First-principles data

RPBE//rev-vdW-DF2 run on the reaction SiH2F2* → SiH2F* + F* on Ni/Si-terminated NiSi(111) (remark: not checked against measurements) finished: reaction energy (each species adsorbed separately) = -0.93 eV
optB88-vdW//rev-vdW-DF2 run on the reaction CH3N(C)CHCN(CH)CH3* → CH3N(C)CHCN(C)CH3* + H* on Co(0001) (remark: not checked against measurements) finished: reaction energy (each species adsorbed separately) = -0.29 eV
HSE06-D3(BJ)//r2SCAN+rVV10 run on amorphous HfO2 with 6.7×10¹⁴ OH/cm², reaction O-H* + HfCp2Me2 → O-Hf(C5H5)Me2* + CpH (HfCp2Me2 = bis(cyclopentadienyl)dimethylhafnium) at a full inhibitor layer of aniline (bound by aniline + OH* → C6H6N* + H2O; 4.2 per nm²), less one molecule per cell,, in-plane cell area 1.19 nm² (remark: not checked against measurements; a surface atom is drawn up, over an unknown barrier; one patch of a glass that a learned potential made) finished: reaction energy (from the separated reactants to the adsorbed products) = 0.87 eV, reaction energy (from the separated reactants to the separated products) = 0.92 eV
rev-vdW-DF2//r2SCAN+rVV10 run on bare molybdenum(110), reaction MoCl5 → MoCl4* + Cl* at a full inhibitor layer of pyridine (bound by pyridine → C5H4N* + ½ H2; 4.6 per nm²), in-plane cell area 1.54 nm² (remark: not checked against measurements; other bonds change too) finished: reaction energy (from the separated reactants to the adsorbed products) = -1.68 eV
optB88-vdW//rev-vdW-DF2 run on the reaction TiCpCl2* + AlH(CH3)2Cl* → Ti(CH3)CpCl2* + AlH(CH3)Cl* on Al-terminated Al3Ti(110) (remark: this method puts whole depositions too far uphill) finished: reaction energy (each species adsorbed separately) = 0.56 eV
rev-vdW-DF2//r2SCAN+rVV10 run on amorphous SiO2 with 4.1×10¹⁴ OH/cm², reaction [C2H3O2]* + Ru(chd)(CO)3 → [C2H3O2]Ru(chd)(CO)2* + CO (Ru(chd)(CO)3 = tricarbonyl(1,3-cyclohexadiene)ruthenium) at a full inhibitor layer of acetic acid (bound by AcOH + OH* → C2H3O2* + H2O; 3.4 per nm²), less one molecule per cell,, in-plane cell area 1.45 nm² (remark: not checked against measurements; one patch of a glass that a learned potential made; the slab has a lower form) finished: reaction energy (from the separated reactants to the adsorbed products) = 0.75 eV, reaction energy (from the separated reactants to the separated products) = 0.97 eV
r2SCAN+rVV10//rev-vdW-DF2 run on surface reaction Al(CH3CH(CH2)CH3)2(ads) + Ti(CH3)Cl3(ads) → Al(CH3CH(CH2)CH3)2Cl(ads) + Ti(CH3)Cl2(ads) on Al-terminated γ-TiAl(110) (remark: this method puts whole depositions too far uphill; the energy of spin polarization is rev-vdW-DF2's; the slab's lower magnetic state isn't used) finished: reaction energy (each species adsorbed separately) = 0.37 eV
r2SCAN+rVV10 run on amorphous SiOCN (hydrogen content 11 at.%, cell composition Si40O40N18C10H14), reaction Si-N + HCl → Si-Cl + H-N of one molecule with one Si-N bond, minimum from a search over such bonds (remark: this method missed its lab check on reaction energies; the glass is a bond-switching model) finished: reaction energy (from the free gas and the empty glass, negative if favourable) = -1.14 eV